r2SCAN+rVV10 gives Rh(001) bonded to PbWO₄(101) an interface distance d_int of 2.10 angstrom.

r2SCAN+rVV10 gives W(110) on TiSi2(001) (C49 structure) an interface distance d_int of 2.02 angstrom.

r2SCAN+rVV10 gives Pt(001) on SnO2-ended BaSnO3(001) (cubic perovskite structure) an interface distance d_int of 2.13 angstrom.

r2SCAN+rVV10 predicts that Pd(111) on ZrSiO4(101) (zircon structure) has an interface distance d_int of 2.26 angstrom.

r2SCAN+rVV10 predicts that Sr(111) on HfC(110) (rock salt structure) has an interface distance d_int of 2.02 angstrom.

r2SCAN+rVV10 gives Ni(001) bonded to VN(001) an interface distance d_int of 1.98 angstrom.

r2SCAN+rVV10 gives Co(0001) bonded to Li₂SiO₃(100) an interface distance d_int of 2.37 angstrom.

r2SCAN+rVV10 predicts that Ta(110) bonded to W-terminated WC(0001) has an interface distance d_int of 2.38 angstrom.

r2SCAN+rVV10 predicts that Hf(0001) bonded to β-gallia-type Al₂O₃(100) has an interface distance d_int of 2.29 angstrom.

r2SCAN+rVV10 predicts that Cr(110) on BeAl2O4(101) (olivine structure) has an interface distance d_int of 1.60 angstrom.

r2SCAN+rVV10 gives Ba(110) bonded to BaO(001) an interface distance d_int of 2.59 angstrom.

r2SCAN+rVV10 predicts that TiN(001) bonded to Ca-terminated CaZrO₃(010) has an interface distance d_int of 2.28 angstrom.